Simulation summary

Formula, Space group, Case, Functional, Remark, Result
rhombohedral ordered GaAs₀.₄Sb₀.₆, R3m, "(112̄0) slab, d_slab = 6.3 Å", DFT-PBE, -, CBM depth below vacuum 4.54 eV
diamond cubic Si, Fd-3m, "(111) surface, 15.7 Å film, hydrogen-capped", DFT (LDA), doubtful: it includes the strain energy of another functional's geometry, surface energy γ relative to the bulk crystal and gas-phase H₂ 0.104 J/m²
orthorhombic ordered Ta₀.₅Nb₀.₅As₀.₅P₀.₅, Imm2, -, DFT-PBE, -, E_form -0.80 eV atom⁻¹
rhombohedral Ba₂PCl, R3̄m, "neutral chlorine on the phosphorus site, 28-atom supercell", DFT (LDA), -, calculated maximum gap around the Fermi energy 0.807 eV; calculated energy gap between occupied and unoccupied states 0.000 eV